P21/c-phase ZrO2 with 3.12% of cation sites La, 3.12% of cation sites Ga and 1.56% of O sites vacant to compensate charge, unstressed, disorder represented by a single Zr30LaGaO63 quasirandom cell | r²SCAN+rVV10 | mean static k value at fixed strain 20.3 | smallest principal value of εr^S (static) 17.1 | intermediate principal static dielectric constant at constant strain 21.4 | greatest principal value of the static relative permittivity tensor at zero strain change 22.5
wurtzite AlN containing 16.7 at.% gadolinium relative to total cations, (0001) film, -3% biaxial strain, Al40Gd8N48 SQS cell, homogeneous polarization switching via the h-BN-like structure | HSE06 on r²SCAN+rVV10 geometries (remark: not checked against measurements) | activation barrier for ferroelectric switching 566.5 meV per formula unit
dissociation of adsorbed NH3 into adsorbed NH2 and H on O-precovered Mo(110) (10.7 O atoms per nm²), slab area 1.12 × 10⁻¹⁴ cm² per cell | r²SCAN+rVV10//rev-vdW-DF2 (remark: the same calculation in rev-vdW-DF2 missed its lab check on clean surfaces' barriers; the layer has a lower arrangement that the search missed; the barrier may be too high, as the path starts above the reactants' lowest state) | energy barrier for the surface reaction from the adsorbed initial state 1.19 eV | transition-state destabilisation relative to the clean surface, both energies referenced to the gas (positive = less stable) 0.18 eV
Zn_Ga substitutional defect at the 180° DW on (10-10) in wz-GaN, IDB* zigzag wall, q = -1, 99 Å² of wall per defect, wall kept planar as it moves | PBEsol on r²SCAN+rVV10 geometries (remark: not checked against measurements; uncorrected for its images' field, which can attract the wall) | Ea for the wall step through the defect, easier direction 3.278 eV | ΔE‡ of the domain-wall step through the defect, harder direction 3.448 eV | overall energy barrier for the domain wall to pass the defect, easier direction 3.423 eV | Ea for domain-wall motion past the defect (overall, hard direction) 3.448 eV
monoclinic ZrO2(-111) hydroxylated to 4.5 bridged OH groups/nm², Si atom (bonded to N and 3 C; one of 2 alike) of intact adsorbed SiMe3(NHSiMe3), surface coverage 0.75 nm⁻² | HSE06 ΔSCF on r²SCAN+rVV10 geometries (remark: not checked against measurements; a bond of the surface opens) | core-level Si 2p3/2 binding-energy shift (relative to Si bonded to N and 3 C in gaseous SiMe3(NHSiMe3)) -0.27 eV
gas-phase reaction AsMe2(NHtBu) → AsMe2 + NHtBu | PBE0-D3(BJ) (remark: not checked against measurements) | BDE_298 255.9 kJ mol⁻¹ | entropy of reaction, ΔS_rxn (T = 298 K, P = 1 bar) 192 J/(mol K)
amorphous InGaZnO4 with an amorphous SiO2 overlayer, Si atom (bonded to 1 H at 1.53 Å and 3 O at 1.60 to 1.61 Å; bonded to the added H; 1.2 Å into the amorphous SiO2 from the interface) at an O vacancy with added H (charge +1; 0.4 Å into the amorphous SiO2 from the interface) in a stack | HSE06 ΔSCF (remark: atoms' shifts narrowly missed their lab check; one small model of the interface; the frozen core made Si's shifts 12% too large in test molecules) | Si 2p BE shift (reference: mean peak position inside the amorphous SiO2, defect absent) -0.28 eV
wurtzite Al0.83Sc0.17N with Ga on 16.7% of the cation sites, stress-free, one quasi-random Al32Sc8Ga8N48 cell, single domain | r²SCAN+rVV10 (remark: this method missed its lab check) | d33 8.8 pm/V | d31 -3.5 pm/V | d15 -2.9 pm/V | film piezoelectric modulus d33,f under substrate clamping, along c 5.93 pm/V